| compound | case | theory | remark | harmonic wavenumber [cm-1] |
|---|---|---|---|---|
| α-quartz SiO2(0001), geminal silanol density 9.7 nm⁻² | band of the symmetric Si-C stretch of CH3 bonded to Si (mixed with the symmetric Si-O stretch of O bonded to two Si; one mode per cell) at the reacting site after the step O-H* + SiMe3(NMe2) → O-SiMe3* + HNMe2, 1.4 nm² supercell | DFT-PBEsol | such values missed their lab check in r2SCAN+rVV10; the product may have lower forms; less sure, as it couples to atoms that were held | 588 |